Calculated properties

At the r²SCAN level, the (100) surface of In4AlP4As (I-4m2) (8.3 Å film) shows an electron affinity (EA) of 3.88 eV.
At the HSE06 level, the (110) surface of SnSi3C2Ge2 (Fmm2) (9.8 Å film) shows an electron affinity (EA) of 4.42 eV.
According to LDA, As2 Ba1 Cd1 Sr1 (110) (No. 36) (8.7 Å slab) has an electron affinity (EA) of 2.47 eV.
According to r²SCAN+D3(BJ)-ATM, Br1 H1 K2 O1 (010) (No. 11) (8.4 Å slab) has an electron affinity (EA) of 1.08 eV.
According to HSE06, the (110) surface of Ta2Co2AlSb (I-42d) (10.2 Å film) has an electron affinity (EA) of 4.19 eV.
According to r²SCAN, Al1 Cd1 Sb1 Se1 (11-20) (No. 160) (15.2 Å slab) has an electron affinity (EA) of 3.96 eV.
At the TASK level, Fr1 I3 Zn1 (110) (No. 36) (14.5 Å slab) shows an electron affinity (EA) of 1.14 eV.
According to HSE06, F1 P1 Ru1 Sr1 (100) (No. 129) (4.0 Å slab) has an electron affinity (EA) of 3.66 eV.
According to HSE06, Al3 As2 P1 (100) (No. 5) (5.9 Å slab) has an electron affinity (EA) of 4.91 eV.
At the r²SCAN+D3(BJ)-ATM level, As1 Ge1 Sb1 Sr2 (100) (No. 2) (13.5 Å slab) shows an electron affinity (EA) of 2.96 eV.
According to HSE06, the (001) surface of RbBS3 (P21/c) (11.2 Å film) has an electron affinity (EA) of 2.19 eV.
At the r²SCAN+rVV10 level, a 2D sheet of Hf1 S2 Se2 Zr1 (No. 12) (2 ML) shows an electron affinity (EA) of 5.19 eV.
At the TASK level, the (001) surface of Mg2BN2Br (C2/c) (12.2 Å film) shows an electron affinity (EA) of 0.85 eV.
At the r²SCAN+D3(BJ) level, a 2D sheet of At3 In1 (No. 12) (2 ML) shows an electron affinity (EA) of 4.54 eV.
According to PBEsol, the (010) surface of BeCdSe2 (Pmc21) (13.9 Å film) has an electron affinity (EA) of 3.73 eV.
As measured, Nb2O5 (phase not stated) has an electron affinity of 4.33 eV. According to r²SCAN, the (010) surface of R-Nb2O5 (C2/m) (5.7 Å film) has an electron affinity (EA) of 3.75 eV.
According to LDA, a 2D sheet of In1 Sb5 Se4 Te5 (No. 8) (2 ML) (remark: doubtful) has an electron affinity (EA) of 4.45 eV.
At the PBEsol level, the (010) surface of Sr5CaO6 (C2/m) (5.4 Å film) shows an electron affinity (EA) of 1.66 eV.
According to r²SCAN+rVV10, a 2D sheet of Mn1 S2 has an electron affinity (EA) of 5.44 eV.
At the HSE06 level, the (110) surface of LaNbO4 (Cmc21) (7.6 Å film) shows an electron affinity (EA) of 1.66 eV.
According to vdW-DF-cx, a (010)-oriented film of Ag1 F1 O1 (with a thickness of about 10 Å, orientation given in the ordered crystal's own axes) (remark: doubtful: the cell's symmetry or starting geometry may have kept it from a lower structure) has an electron affinity (EA) of 5.39 eV.
According to HSE06, a V_Sn^{×} center in a sheet of Pd1 Se4 Sn1 (cell size N_atoms = 36) has an electron affinity (EA) of 4.94 eV.
According to SCAN+rVV10, the (010) surface of RbHgF2Br (P21/m) (9.7 Å film) has an electron affinity (EA) of 3.70 eV.
At the r²SCAN level, Cl4 Gd2 S1 (001) (No. 15) (3.4 Å slab) shows an electron affinity (EA) of 3.72 eV.